Computed values

MnCoPdNi [#25], (110) facet, 8.5 Å thin film | GGA-PBEsol | magnetization M: 1.61 μB per atom
ZnSiO3 [#12], (100) facet, 5.9 Å thin film | HSE06@PBE | theoretical bandgap: 4.90 eV
Ti5MoIr6 [#6], neutral H interstitial defect, relative to the pure elements, supercell of 24 atoms | PET-OMAD-S (machine-learned potential) | E_form: -0.30 eV
MgZnSe2 [P63mc], (10-10) surface, 10.8 Å film | HSE | ionisation energy: 6.37 eV
beta-Ge3N4, (0001) facet, 7.8 Å thin film | HSE06@PBE | theoretical min. direct gap: 1.767 eV
cubic Na3Bi, (110) facet, 5.4 Å thin film | GGA-PBE | ionisation energy: 3.16 eV
akimotoite (MgSiO3) [#148], neutral Si-on-Mg antisite defect, 40-atom simulation cell | r²SCAN0+D4 (remark: doubtful) | theoretical largest energy gap near the Fermi level: 5.272 eV; vs experimental value: undoped MgSiO3 (enstatite, Pbca): band gap 8.8 eV (300 K, normal-incidence specular reflectance)
Ag4Al3In [#187] | GGA-PBE | DOS near EF (about ±0.4 eV): 0.287 states/eV per atom